When the BiYO4 (010) surface (space group C2/c) (5.5 Å thin film) is calculated with r²SCAN+D3(BJ), the surface energy is 1.57 J m-2.

We ran r²SCAN+SOC on the fluorite-type Sn2Pt (110) surface (space group Fm-3m) (9.1 Å thin film) and found that its surface energy is 0.63 J m-2.